Formula & Space group & Functional & Result \\
\hline
Rb$_2$PaPu$_2$S$_6$ & C2/m & r2SCAN+rVV10 & effective mass of electrons along the crystallographic a axis 11 m_0; m$_e$* along b 21 m_0 \\
Ca2Ir4ZnGa3 & P-4m2 & r²SCAN & imaginary dielectric function ε$_2$ (interband only) at 0.5 eV 63; imaginary dielectric function ε$_2$ (interband only) at 0.75 eV 49; imaginary dielectric function ε$_2$ (interband only) at 1 eV 37; imaginary dielectric function ε$_2$ (interband only) at 1.25 eV 26; imaginary dielectric function ε$_2$ (interband only) at 1.5 eV 27; imaginary dielectric function ε$_2$ (interband only) at 2 eV 21 \\